Simulation summary

compound	space group	case	theory	result	lab value
K2Rb3CsAs2	P3m1, #156	-1% uniaxial strain along [0001]	LAK	theoretical minimum direct energy gap 0.550 eV	-
HgGa4P4Se	R3m	+1.5% biaxial strain in the (0001) plane, other dimensions held	DD-r²SCANH+SOC	theoretical minimum direct energy gap 1.493 eV	-
MgZnSe2	P-4m2	at 2 GPa	SCAN+rVV10	theoretical minimum direct energy gap 2.522 eV	-
Ga2Se2Te	I41md, #109	+1% uniaxial strain along [001]	HSE	theoretical minimum direct energy gap 2.623 eV; strain-induced change in total energy 0.357 meV per atom; axial stress under uniaxial loading (tensile positive) 0.387 GPa	-
Ga2SiSe	I-42d, #122	-	HSE	theoretical minimum direct energy gap 1.846 eV	-
RhCuO2	P63/mmc, #194	-	HSE	theoretical minimum direct energy gap 3.008 eV	-
TaAlCa2O6	Fm-3m, #225	-	GGA-PBEsol	theoretical minimum direct energy gap 3.591 eV	-
In2AgCuSe2Te2	P1, #1	-	TPSSh	theoretical minimum direct energy gap 0.619 eV	-
dolomite-type MgSrC2O6	-	+2% biaxial strain in the (0001) plane, other dimensions held	r²SCAN	theoretical minimum direct energy gap 5.886 eV	-
wurtzite CdS	P63mc, #186	+2% uniaxial strain along [11-20]	GGA-PBEsol	theoretical minimum direct energy gap 1.043 eV	unstrained CdS (P63mc): band gap = 2.42 eV (bulk)
LaKGeF6	P3, #143	-	GGA-PBEsol	theoretical minimum direct energy gap 4.468 eV	-
GeSi3	Cmcm, #63	-	LDA (VWN)	theoretical minimum direct energy gap 0.428 eV	-
AlB2N3	Imm2, #44	-1% uniaxial strain along [010]	HSE	theoretical minimum direct energy gap 4.870 eV	-
Al3InP2As2	Amm2, #38	-	DFT-LDA	theoretical minimum direct energy gap 1.133 eV	-
KNa2PS4	I-42m, #121	-	DD-r²SCANH	theoretical minimum direct energy gap 4.966 eV	-
Zn3CdSe2Te2	R3m, #160	+2.25% uniaxial strain along [11-20], other dimensions held	r²SCAN+D3(BJ)	theoretical minimum direct energy gap 0.423 eV	-